{"formula": "MoZrNa₂O₆", "sg": "R3", "xc": "PBE0@PBE", "calculated band gap E_g [eV]": 4.51}
{"formula": "SnAlMo₂Ti₄", "sg": "R3̄m", "xc": "optB86b-vdW", "calculated band gap E_g [eV]": 0.00}